Computed values

Formula  System  Functional  Remark  Aluminum 2p3/2 ionisation energy referred to the adsorbate-free surface's vacuum level after calibration against a single measured line [eV]
bare (0001) surface of α-Al2O3  surface Al atom (bonded to 3 O, and to C of the adsorbate; 0.2 Å above the adsorbate-free surface's top heavy atom) beside intact adsorbed GaEt3, surface coverage 0.73 nm⁻²  HSE06 ΔSCF on r²SCAN+rVV10 geometries  its lab check passed, but had no case like this; its calibration, in a metal, may not carry over; at best metastable, as a reacted form is lower  78.97